## B-doped Σ5 (210)[001] symmetric tilt grain boundary in fcc Cu, 1.17 solutes per nm² of boundary
RPBE results
remark: the same calculation in r2SCAN missed its lab check
strongest-binding-site segregation energy, relative to the most stable site in bulk Cu (negative if bound): -1.25 eV